DFT results

- h-boron nitride, substitutional Cr impurity at the B site: r2SCAN+rVV10 with HSE06 band edges (remark: less sure for a partly filled d or f shell; a charge may not be stable; the host's gap may be too narrow; this method missed its lab check) transition level above valence band (-1/-2) 5.51 eV, transition level below conduction band (-1/-2) 0.00 eV
- α-aluminum oxide, Co at an interstitial site, net spin 2 μB at charge +1 and 1 μB at charge 0: r²SCAN (remark: one charge is never the lowest (negative U); this method missed its lab check) transition level above valence band (+1/0) 6.52 eV, transition level below conduction band (+1/0) 0.63 eV
- monoclinic ordered In0.125Al0.875N in Cm, substitutional W impurity at the Al site, an ordered alloy, on the 4b site with 4 N neighbours at a mean 1.90 Å: DD-RSH-CAM (remark: spin-orbit coupling matters here, and is left out; less sure for a partly filled d or f shell) transition level above valence band (+3/+2) 1.99 eV, transition level below conduction band (+3/+2) 3.23 eV, transition level above valence band (+2/+1) 2.60 eV, transition level below conduction band (+2/+1) 2.63 eV, transition level above valence band (+1/0) 4.14 eV, transition level below conduction band (+1/0) 1.09 eV
- Ru_i in a-SiBCN:H (8% H), mean over cells' lowest sites: r²SCAN (remark: not checked against measurements; the glass is a bond-switching model; the guest binds to a flaw of the glass in some cells; charge or spin leaves the guest in some cells) transition level above valence band (+2/+1) 0.35 eV, transition level above valence band (+1/0) 0.65 eV